Computed values

formula, symmetry, system, functional, remark, surface energy [J/m²]
hexagonal Zr3CoAl3Sn2, P-62m, "(10-10) surface plane, 18.1 Å thick layer", r2SCAN+rVV10, doubtful: it includes the strain energy of another functional's geometry, 1.35
trigonal WCo4Al, P-3m1, "(10-10) surface plane, 12.0 Å thick layer", EAM (force field), -, 2.05